Crystal; Symmetry; Case; Functional; Remark; Result
YRh4CuGa2; P4/mmm; Cd substituting for Ga (14-fold site), 1 in 8; HISS; -; mean density of states in a window of roughly ±0.4 eV centred on E_F 0.318 states/eV per atom
Cd5Zn3S7Se; P3m1; neutral Cd vacancy (site 3 of 5), 48-atom cell; DD-r2SCANH; doubtful; "total spin magnetic moment of the cell 0.000 Bohr magnetons; largest local magnetic moment (spin contribution) 0.141 Bohr magnetons"
Fe3Co3Ga2; Pmmm, orthorhombic; Fe-site Pt (PtFe) (next to 4 Fe and 4 Ga), 16.7% Pt doping; rev-vdW-DF2; -; "mean density of states in a window of roughly ±0.4 eV centred on E_F 0.708 states/eV per atom; DOS spin polarization near E_F -27.06 %; total spin magnetic moment of the cell 19.75 Bohr magnetons; largest local magnetic moment (spin contribution) 2.738 Bohr magnetons"
RbAgO2; C2/c, monoclinic; (100) surface, 6.5 Å thick; r2SCAN+D3(BJ); -; computed minimum direct band gap 1.968 eV